Computed values

PBEsol gives orthorhombic Co2PdSiO4 (space group Fmm2) (-3% biaxial strain in the (001) plane) an average volume per atom of 11 Å^3/atom.